Computed values

Compound; Space group; System; Method; Remark; Result
platinum (Pt); Fm-3m, no. 225; freestanding [100]-oriented nanowire, 0.86 nm in diameter,, 15 atoms per unit cell; DFT-PBEsol; -; "mean bond-length relaxation (d_relaxed − d_ideal)/d_ideal from the ideal cut -2.2 %; max. NW cross-sectional width (nucleus to nucleus) 7.8 Å"
isolated neutral Xe–Tl atom pair; -; energies in the center-of-mass system, classical scattering by the repulsive branch of the lowest state identified; scalar-relativistic MP2; not checked against measurements; "diffusion cross section at 100 eV 6.32 Å²; diffusion cross section at 300 eV 4.08 Å²"
silicon carbide (SiC); P63mc, no. 186; 4H phase, sheared along [0001] on (11-20), remaining stresses zero; RPBE; "not checked against measurements; in r2SCAN an instability sets in before the peak"; engineering shear strain at peak shear stress 40.2 %
reaction Al(N(CH3)2)2(Cp)* → Al(N(CH3)2)2* + (Cp)* on Al-terminated γ-TiAl(110); -; -; rev-vdW-DF2; this method puts whole depositions too far uphill; reaction energy relative to isolated adsorbed species, without coadsorbate interactions -0.27 eV
I2 adsorbed on Si-terminated TaSi2(10-12); -; -; optB88-vdW//rev-vdW-DF2; the same calculation in rev-vdW-DF2 missed its lab check on binding energies; "ΔG of adsorption at 200 °C and a pressure of 10 Pa, harmonic adsorbate model 0.38 eV; ΔG of adsorption at 300 °C and a pressure of 10 Pa, harmonic adsorbate model 0.60 eV; ΔG of adsorption at 400 °C and a pressure of 10 Pa, harmonic adsorbate model 0.83 eV"
NH2/H-terminated Si(100)-(2×1) (one of each per dimer, all NH2 on the same side of the dimer row); -; reaction N-H* + BCl3 → N-BCl2* + HCl (first ligand exchange), in-plane supercell area of 1.18 nm²; r2SCAN+rVV10; its k-points omit Γ, so the gap may be too wide; "slab HOMO energy vs. vacuum before reaction -4.53 eV; E_LUMO − E_vac of the slab before reaction -3.02 eV; ε_HOMO of the product slab relative to the vacuum level after removal of any volatile product -4.83 eV; lowest unoccupied energy level of the product slab with respect to vacuum, without any gaseous by-product -3.27 eV"
perovskite-structured SrTiO3; -; commensurate (001) film on CaRuO3, space group I4cm, indexed on the pseudocubic cell with a ≤ b; DFT (LDA); the same calculation in PBEsol on the r2SCAN+rVV10 structure missed its lab check; "electronic contribution to the permittivity along a 6.30; high-frequency dielectric constant along b 6.30; ε^∞_cc 5.96"
alpha-quartz SiO2; P3221; C on Si's site next to S on O's site, charge 0, atom: Si with 3 O at 1.61 to 1.62 Å and 1 S at 2.09 Å, 2.1 Å from the defect; HSE06 ΔSCF on r2SCAN geometries; "such values missed their lab check; the frozen core may make Si's shifts 10 to 20% too large"; Si 2p binding energy shift with respect to the pristine bulk -0.35 eV